| Formula | Symmetry | Method | Remark | Mixing energy relative to Ga6PAs2Sb3 and Al6PAs2Sb3 in the Cm structure [meV/atom] |
|---|---|---|---|---|
| Al5GaPAs2Sb3 | Cm | LDA | doubtful: it includes the strain energy of another functional's geometry | 9.083 |